With PBEsol ΔSCF on r2SCAN+rVV10 geometries, we obtain for a surface Rh atom (bonded to 9 Rh, and to Al of the adsorbate; level with the adsorbate-free surface's top heavy atom) beside intact adsorbed AlCl3 on clean Rh(111) (adsorption density 1.01 nm⁻²) (remark: its lab check passed, but had no case like this; at best metastable, as a reacted form is lower) a Rh 3d5/2 core-level binding energy (CLBE, Fermi-level reference, aligned to one measured peak) of 306.80 eV and a Rh 3d5/2 CLS relative to the substrate component of -0.42 eV.